Simulation summary

Calculations on CsZnScTe3 [Cmcm] with r²SCAN+rVV10 yield a Bader volume averaged over Cs sites of 38.3 Å³, a Bader volume averaged over Zn sites of 15.8 Å³, a Bader volume averaged over Sc sites of 11.9 Å³ and a Bader volume averaged over Te sites of 44.8 Å³.

With r2SCAN meta-GGA, we obtain for Rh2IrPt [P4/mmm] a Bader volume averaged over Rh sites of 13.2 Å³, a Bader volume averaged over Ir sites of 14.6 Å³ and a Bader volume averaged over Pt sites of 15.9 Å³.

With r2SCAN meta-GGA, we obtain for orthorhombic MgRuSi₂ [Cmcm] a Bader volume averaged over Mg sites of 5.4 Å³, a Bader volume averaged over Ru sites of 20.1 Å³ and a Bader volume averaged over Si sites of 16.3 Å³.

Calculations on orthorhombic Nb₃ZnC [Cmcm] with r2SCAN meta-GGA yield a Bader volume averaged over Nb sites of 15.2 Å³, a Bader volume averaged over Zn sites of 17.2 Å³ and a Bader volume averaged over C sites of 11.4 Å³.

Calculations on triclinic ReTcS₄ [P-1] with r²SCAN+rVV10 yield a Bader volume averaged over Re sites of 12.6 Å³, a Bader volume averaged over Tc sites of 12.2 Å³ and a Bader volume averaged over S sites of 21.3 Å³.

Calculations on rhombohedral KPd₂Se₃ [R-3m] with r²SCAN+rVV10 yield a Bader volume averaged over K sites of 21.8 Å³, a Bader volume averaged over Pd sites of 18.8 Å³ and a Bader volume averaged over Se sites of 29.4 Å³.

Calculations on cubic TiRhCuIn [F-43m] with r2SCAN meta-GGA yield a Bader volume averaged over Ti sites of 10.3 Å³, a Bader volume averaged over Rh sites of 20.3 Å³, a Bader volume averaged over Cu sites of 14.3 Å³ and a Bader volume averaged over In sites of 16.4 Å³.

With r2SCAN meta-GGA, we obtain for AgCuAsS4 [I-4] a Bader volume averaged over Ag sites of 20.8 Å³, a Bader volume averaged over Cu sites of 13.4 Å³, a Bader volume averaged over As sites of 14.4 Å³ and a Bader volume averaged over S sites of 27.3 Å³.